| formula | space group | case | functional | remark | result |
|---|---|---|---|---|---|
| BaMg2LaCu | P4/mmm | - | N12-SX | - | DOS near EF (about ±0.2 eV) 0.543 states/eV per atom |
| C13H16Ru | No. 2 | 6 GPa | rVV10 | without LO-TO splitting | highest Γ-point phonon frequency 3197 1/cm |
| lead hafnium oxide (Pb4Hf3O10) | No. 139 | - | DFT-r2SCAN | - | average volume per atom 15 Å³/atom |
| WRh | Amm2 | - | DFT-r2SCAN | - | DOS near EF (about ±0.4 eV) 0.696 states/eV per atom; max. Γ phonon freq. (computed cell) 232.8 1/cm |
| ordered Sc3Te0.5Se0.5 | No. 38 | (001) in-plane biaxial strain of +3% | DFT-r2SCAN | - | average volume per atom 23 Å³/atom |
| cesium barium cadmium sulfide (Cs2BaCd2S4) | No. 12 | - | ωB97X | - | calculated minimum direct band gap 7.321 eV |
| Zr2Pt3SSe9 | Cm | - | HSE06+D3 | - | calculated minimum direct band gap 1.252 eV |
| PbMn2STe2 | No. 44 | - | DFT-r2SCAN | not the ground state | mh* (harmonic average over directions) 0.543 m_e; maximum local spin moment 4.439 Bohr magnetons |
| AlSiO3 | No. 162 | ε_[1-100] = -2%, uniaxial | DFT-HSE06 | doubtful | electron effective mass m* 2.40 m_e |
| ordered GeSe0.5Te0.5 | - | sheet | DFT-PBEsol | doubtful | VBM depth below vacuum 4.1 eV |
| ordered Al4.5In1.5N | No. 164 | - | HSEsol | - | DOS near EF (about ±0.4 eV) 0.294 states/eV per atom |
| scandium tin bromide (ScSnBr5) | No. 71 | - | DFT-r2SCAN | - | calculated minimum direct band gap 2.615 eV |